DFT results

When RuNi3Si4 in R3 is calculated with r2SCAN meta-GGA, the cell length a is 6.355 Å and the lattice constant c is 7.905 Å.
When an ultrathin sheet of MnS₂O₆F₂ (manganese(II) fluorosulfate) in P-3 (1 layer thick) is calculated with r2SCAN+D3(BJ), the E_f is -1.77 eV atom⁻¹.